DFT results

Crystal; Symmetry; Case; observed; Theory; Remark; Formation energy [eV/atom]
rhombohedral VW2N3; R32, no. 155; ordered, space group R32, 58% unlike pairs; -; PET-OMAD-S (machine-learned potential); -; -0.7
hexagonal ZrWSn2S4; P-6m2, no. 187; -; -; LDA; doubtful: it includes the strain energy of another functional's geometry; -0.9
trigonal PbGeSi; P3m1, no. 156; -; -; MACE-MPA-0 (machine-learned potential); -; 0.3
AlGa3P3As; Cm; -; -; r2SCAN; -; -0.6
rhombohedral LiBiHf2O6; R3, no. 146; -; -; SevenNet-0 (machine-learned potential); -; -2.7
tetragonal Sr3Mn2O7; I4/mmm, no. 139; -; -; PBEsol; -; -2.5
monoclinic Cd3Ga2SiO8; Cm, no. 8; -; -; WC; doubtful: it includes the strain energy of another functional's geometry; -1.6
cubic PtHg4; Im-3m, no. 229; -; formation enthalpy -9.1 kcal/mol; PET-OMat-S (machine-learned potential); -; -0.1
triclinic Li2Ag3MnF8; P1, no. 1; -; -; PBE+U; -; -2.2
orthorhombic ordered Sn0.5Ge0.25Si0.25; Pmm2, no. 25; -; -; PET-MAD-S 1.6 (machine-learned potential); -; 0.1
cubic NbO2 (niobium dioxide); Fm-3m, no. 225; -; NbO2 (I41/a): formation enthalpy -796.2 kJ/mol (298 K); MACE-MPA-0 (machine-learned potential); -; -2.4
Ca3PF3; Pm-3m; -; -; PBEsol; -; -2.7
Mo2Ag2Cu; I4mm; -; -; r2SCAN; doubtful: it includes the strain energy of another functional's geometry; 0.4
K2Ca2Cl5Br; Cmmm; -; -; PET-MAD-S 1.6+D3(BJ) (machine-learned potential); -; -2.5
trigonal Au4CoAgSn6; P3m1, no. 156; -; -; PET-OMat-S (machine-learned potential); -; -0.1
cubic lead titanate; Pm-3m, no. 221; optimization started from an orthorhombic Pmmm cell; PbTiO3 (distorted CaTiO3 type, P4mm): formation enthalpy -286.5 kcal/mol (298 K); SCAN; -; -2.6